Calculated properties

[transition-state theory on ωB97M-V//r2SCAN+rVV10] amorphous HfO2 with 6.7 × 10¹⁴ F atoms/cm², reaction F* + Hf(NMe2)4 → NMe2* + HfF(NMe2)3 (Hf(NMe2)4 = tetrakis(dimethylamido)hafnium), 1.19 nm² cell, gas at 10 Pa (remark: r2SCAN+rVV10 missed its lab check on sticking probabilities; crowded by its periodic images; one patch of a glass that a learned potential made; the slab has a lower form): Arrhenius activation energy at 250 °C, relative to the adsorbed state = 0.52 eV, log10 of the rate constant from the adsorbed state in s⁻¹ at 250 °C = 7.4, common logarithm of the rate coefficient for the reverse process (per second) at 250 °C = 10.3, log10 of the forward turnover frequency in s⁻¹ at 250 °C, neglecting the reverse reaction = 4.1
[transition-state theory on r2SCAN+rVV10] clean W(110), reaction MoOF4 → MoF4* + O* at a full inhibitor layer of aniline (bound by aniline → C6H6N* + ½ H2; 2.7 per nm²), less one molecule per cell,, 1.48 nm² cell, gas at 10 Pa (remark: not checked against measurements; from a constrained structure, not a true saddle; the product can fall back, so it assumes a further step that takes 1 s; with estimated vibrations): log10 of the net rate per site in s⁻¹ at 250 °C, for this reaction in the absence of competing ones = 3.4, log10 of the net rate per site in s⁻¹ at 400 °C, for this reaction in the absence of competing ones = 2.9, log10 of the net rate per site in s⁻¹ at 550 °C, for this reaction in the absence of competing ones = 2.5
[optB88-vdW//r2SCAN+rVV10] TiN(100) (clean surface), (cyclopentadienyl)tris(dimethylamido)zirconium adsorbed on a full inhibitor layer of aniline (bound by aniline → C6H6N* + ½ H2; 4.5 per nm²), 1.78 nm² cell (remark: not checked against measurements; its electronic state is in doubt): adsorption energy for molecular (undissociated) adsorption, negative if favorable = -0.79 eV
[transition-state theory on r2SCAN+rVV10] alpha-cristobalite SiO2(101) with 4.9 surface OCH3 sites/nm², reaction OMe* + RuO4 → RuO4(OMe)* (bound by one of its O in the place of that OMe), 1.63 nm² cell, gas at 10 Pa (remark: this method missed its lab check on sticking probabilities; the product can fall back, so it assumes a further step that takes 1 s; with estimated vibrations): log10 of the net rate per site in s⁻¹ at 150 °C, for this reaction in the absence of competing ones = -21.1, log10 of the net rate per site in s⁻¹ at 250 °C, for this reaction in the absence of competing ones = -19.6, log10 of the net rate per site in s⁻¹ at 350 °C, for this reaction in the absence of competing ones = -18.7, log10 of the net rate per site in s⁻¹ at 450 °C, for this reaction in the absence of competing ones = -17.9